DFT results

Within r2SCAN, Al9 Cu5 S20 Ti1 [R-3m, no. 166] is found to have a net magnetic moment of 0.0 μB/atom.
Within r2SCAN, Bi1 Tl1 [R-3m, no. 166] is found to have a net magnetic moment of 0.0 μB/atom.
Within r2SCAN+rVV10, Hg1 S2 Tl2 [P-1, no. 2] is found to have a net magnetic moment of 0.0 μB/atom.
As2 K1 La2 O5 Ru2 Sc2 [I4/mmm, no. 139] was studied in r2SCAN, where its net magnetic moment equals 0.0 μB/atom.
wurtzite MgS [P63mc, no. 186] was studied in HSEsol, where its net magnetic moment equals 0.0 μB/atom.
S6 Sb1 Ta3 [P6322, no. 182] was studied in r2SCAN, where its net magnetic moment equals 0.0 μB/atom.
B3 C2 Nd2 [Cmmm, no. 65] was studied in r2SCAN (remark: 4f moments left out), where its net magnetic moment equals 0.0 μB/atom.
Co1 Mo1 Tc6 [P-6m2, no. 187] was studied in r2SCAN, where its net magnetic moment equals 0.0 μB/atom.